Simulation summary

Al(CH3)2 adsorbed on Al/Ni-terminated NiAl(110) precovered with 3.7 (Cp) per nm², 1.64 nm² cell by r²SCAN+rVV10//rev-vdW-DF2 (remark: the same calculation in rev-vdW-DF2 missed its lab check on clean surfaces; an adsorbed state may be short-lived) => E_form (ref. Al(s), CH4(g), H2(g)) 1.00 eV
Ni(cyclo[CCHCHCHCH])(CH2CHCH2) adsorbed on Ni-terminated δ-Ni2Si(100) (axes b < a < c) by r²SCAN+rVV10//rev-vdW-DF2 (remark: the same calculation in rev-vdW-DF2 missed its lab check) => E_form (ref. Ni(s), CH4(g), H2(g)) 7.84 eV
O-site F dopant in a-In2O3, on a threefold O site with In neighbors at 2.04, 2.05 and 2.10 Å in the pristine host, Fermi energy at the conduction band edge, with respect to ½F2 and ½O2 by r2SCAN (remark: a learned potential made the glass; not checked against measurements; one site in one model; may include the glass's own relaxation; in a larger cell the conduction band may take its electrons; the ion has left its site, so it's more like an interstitial near a neutral vacancy) => defect formation energy E^f[X^q] for q = -1 -0.03 eV
Ru(10-15) with adsorbed CHCHC(CCH)CHC by optB88-vdW//rev-vdW-DF2 (remark: the same calculation in rev-vdW-DF2 missed its lab check) => ΔEf [CH4(g)/H2(g) reference] 6.50 eV
a-In-Zn-O (In:Zn = 1:1) containing an O_i defect, at a site where it rests at charge 0 as a peroxide ion, with O bonded to In at 2.19 Å, In at 2.23 Å, In at 2.30 Å, and O bonded to Zn at 1.99 Å, In at 2.27 Å, Fermi level at the conduction band minimum, against ½O2 by r2SCAN (remark: a learned potential made the glass; not checked against measurements, and a related check on crystals missed; a single hole may be bound too weakly; one site in one model; includes a lasting rearrangement of the glass) => defect formation energy E^f[X^q] for q = -1 0.26 eV
CF3CCHC(CF3)O adspecies on the Al termination of CuAl2(001) (theta phase) by rev-vdW-DF2 (remark: this method missed its lab check; the surface itself rearranges; some starts fell apart, so it may be short-lived) => E_form using H2O, CH4, HF and H2 gases as references 7.12 eV
Mo(CH3C(O)CC(CH3)O)(acac) adsorbed on Mo(110), acac: acetylacetonate by RPBE//rev-vdW-DF2 (remark: the same calculation in rev-vdW-DF2 missed its lab check) => formation energy ΔEf with respect to solid molybdenum and gaseous CH4, H2O and H2 10.82 eV
Ga vacancy near the interface of Al2O3 on GaN(0001), 3.4 Å into the GaN from interface 1, the Ga face, (0001), of GaN against Al2O3, at a site bonded to 4 N, Fermi level at the VBM of GaN, against α-Ga by HISS (remark: one site in one model; not converged with the cell's size; a hybrid's energy for a metal is a doubtful reference; not checked against measurements) => E^f (q = -3) 14.23 eV
N on O's site in amorphous In-Ga-Zn oxide (In:Ga:Zn = 3:1:1), at an O site originally bonded to Ga at 2.00 Å, In at 2.19 Å, In at 2.32 Å, In at 2.34 Å, Fermi level at the conduction band minimum, against ½N2 and ½O2 by HSE06 (remark: a learned potential made the glass; not checked against measurements, and a related check on crystals missed; a single hole may be bound too weakly; one site in one model) => defect formation energy E^f[X^q] for q = 0 5.02 eV
interstitial fluorine in amorphous InGaZnO4, site occupied as fluoride at defect charge -1, F lying 1.88 Å from one Ga and 2.49 and 2.56 Å from two In cations, electron chemical potential at the CBM, ½F2 reference state by DD-PBE0 (remark: a learned potential made the glass; not checked against measurements; one site in one model) => defect formation energy E^f[X^q] for q = -1 -3.28 eV
HCO on N-terminated ε-TaN(10-11) by RPBE//rev-vdW-DF2 (remark: the same calculation in rev-vdW-DF2 missed its lab check) => formation energy referenced to gas-phase CH4, H2O and H2 0.17 eV
oxygen interstitial (O_i) in a-In-Ga-Zn-O with In:Ga:Zn = 2:1:2, Fermi energy at the conduction band edge, ½O2 reference, site relaxing to an O–O peroxide dimer in the 0 charge state, with Zn at 1.95 Å and In at 2.14 Å on one end, two In at 2.17 and 2.34 Å on the other by DD-PBE0 (remark: a learned potential made the glass; not checked against measurements, and a related check on crystals missed; a single hole may be bound too weakly; one site in one model) => defect formation energy E^f[X^q] for q = -1 0.44 eV
adsorbed cyclo[CH(SiI)CHCHCHCH] on the Ru/Si-terminated CsCl-type RuSi(110) surface by RPBE//rev-vdW-DF2 (remark: the same calculation in rev-vdW-DF2 missed its lab check) => E_form using HI, SiH4, CH4 and H2 gases as references 5.44 eV
Rh(211) with adsorbed CCHCHC(C)O by RPBE//rev-vdW-DF2 (remark: the same calculation in rev-vdW-DF2 missed its lab check) => formation energy referenced to gas-phase CH4, H2O and H2 7.11 eV
Cl_O in amorphous In-Ga-Zn-O (In:Ga:Zn = 1:1:4), O site originally coordinated by two Zn (1.97, 1.97 Å) and two In (2.08, 2.48 Å), Fermi level at the CBM, relative to ½Cl2 and ½O2 by r2SCAN (remark: a learned potential made the glass; not checked against measurements; one site in one model; includes a lasting rearrangement of the glass) => defect formation energy E^f[X^q] for q = +1 0.76 eV
CH2CHCH2 adsorbed on Cu(111) by rev-vdW-DF2 (remark: this method missed its lab check) => ΔEf [CH4(g)/H2(g) reference] 2.94 eV
substitutional F on the O site in amorphous Ga-Zn-O (Ga:Zn = 2:1), on a threefold O site with Ga neighbors at 1.84, 1.86 and 1.89 Å in the pristine host, Fermi energy at the conduction band edge, with respect to ½F2 and ½O2 by HISS (remark: a learned potential made the glass; not checked against measurements; one site in one model) => defect formation energy E^f[X^q] for q = +1 1.08 eV
CH adsorbed on the Al/Rh-terminated RhAl(110) surface by optB88-vdW//rev-vdW-DF2 (remark: the same calculation in rev-vdW-DF2 missed its lab check) => ΔEf [CH4(g)/H2(g) reference] 1.74 eV
fluorine interstitial (F_i) in a-In-Ga-Zn-O with In:Ga:Zn = 1:4:1, fluoride site in the -1 state, F–cation distances 1.96 Å (Ga) and 2.11 Å (Zn), EF at the CB edge, ref. ½F2 by HISS (remark: a learned potential made the glass; not checked against measurements; one site in one model) => defect formation energy E^f[X^q] for q = -1 -3.69 eV
(O2)_i in amorphous In–Ga–Zn–O (In:Ga:Zn = 4:2:3), averaged over sites adjacent to voids, EF at the CBM, relative to O2 gas by HSE06 (relaxed in HSE06) (remark: a learned potential made the glass; not checked against measurements, and a related check on crystals missed; without dispersion) => defect formation energy E^f[X^q] for q = -1 0.56 eV, defect formation energy E^f[X^q] for q = -2 0.24 eV, defect formation energy E^f[X^q] for q = 0 1.34 eV
Ir(cyclo[CCH2CH2CHCHCH2CH2CH])Cp adsorbed on Ir(211) by rev-vdW-DF2 (remark: this method missed its lab check) => E_form (ref. Ir(s), CH4(g), H2(g)) 9.72 eV
SiCl2OH adsorbed on the Si-terminated (112) surface of tetragonal MoSi2 by optB88-vdW//rev-vdW-DF2 (remark: the same calculation in rev-vdW-DF2 missed its lab check) => E_form using H2O, SiH4, HCl and H2 gases as references -3.60 eV
Ta(cyclo[CCHCHCHCH])(CO)4 adsorbed on Al-terminated Al3Ta(110) by rev-vdW-DF2 (remark: this method missed its lab check) => formation energy ΔEf with respect to solid tantalum and gaseous CH4, H2O and H2 11.81 eV
oxygen interstitial (O_i) in a-In-Ga-Zn-O with In:Ga:Zn = 5:1:3, mean across sites, EF at CBM, reservoir ½O2 by DD-PBE0 (remark: a learned potential made the glass; not checked against measurements, and a related check on crystals missed) => defect formation energy E^f[X^q] for q = 0 0.87 eV, defect formation energy E^f[X^q] for q = -2 -1.18 eV
oxygen interstitial (O_i) in a-In-Ga-Zn-O with In:Ga:Zn = 3:2:1, site with a peroxide local minimum at q = 0, O–cation distances 2.10 Å (In) and 2.12 Å (In) at one end, 2.18 Å (Zn) and 2.21 Å (In) at the other, EF = E_VBM + Eg, w.r.t. ½O2 by HSE06 (relaxed in HSE06) (remark: a learned potential made the glass; not checked against measurements, and a related check on crystals missed; one site in one model; a lower form of another sort isn't counted) => defect formation energy E^f[X^q] for q = -1 0.40 eV
Al(Me-amd) adsorbed on Co(0001), Me-amd: N,N'-dimethylacetamidinate by optB88-vdW//rev-vdW-DF2 (remark: the same calculation in rev-vdW-DF2 missed its lab check) => formation energy ΔEf with respect to solid aluminum and gaseous CH4, NH3 and H2 1.76 eV
F_O in amorphous In-Ga-Zn-O (In:Ga:Zn = 4:1:1), on a threefold O site with In neighbors at 2.07, 2.10 and 2.23 Å in the pristine host, Fermi energy at the conduction band edge, with respect to ½F2 and ½O2 by DD-PBE0 (remark: a learned potential made the glass; not checked against measurements; one site in one model) => defect formation energy E^f[X^q] for q = +1 -1.43 eV
BO adsorbed on Si-terminated PtSi(011) (axes b < a < c) by rev-vdW-DF2 (remark: this method missed its lab check) => formation energy referenced to gas-phase BH3, H2O and H2 -1.76 eV
W(CH3NCH2) adsorbed on the Si-terminated (112) surface of tetragonal WSi2 by r²SCAN+rVV10//rev-vdW-DF2 (remark: the same calculation in rev-vdW-DF2 missed its lab check) => formation energy ΔEf with respect to solid tungsten and gaseous CH4, NH3 and H2 2.04 eV
interstitial hydrogen near the interface between amorphous HfO2 and the underlying amorphous Al2O3, d = 4.6 Å from interface 2 into a-Al2O3, bonding: 1 O (q = +1), 2 Al (q = -1), EF = VBM of a-HfO2, reference: molecular H2 by r2SCAN (remark: one site in one model; not checked against measurements) => E^f (q = +1) -1.97 eV, E^f (q = 0) 2.36 eV, E^f (q = -1) 3.94 eV
SiCl3 adspecies on the Si termination of NiSi2(111) by RPBE//rev-vdW-DF2 (remark: the same calculation in rev-vdW-DF2 missed its lab check) => formation energy referenced to gas-phase HCl, SiH4 and H2 -2.31 eV
interstitial H near the interface of SiO2 on Si(111), 2.0 Å into the amorphous SiO2 from interface 2, bonded to 1 O at charge +1, bonded to 1 H at charge -1, Fermi level at the VBM of Si, against H2 molecules by HSE06 (remark: one site in one model; the defect moves or rebonds away from this site; not checked against measurements) => E^f (q = 0) 1.31 eV, E^f (q = -1) 2.32 eV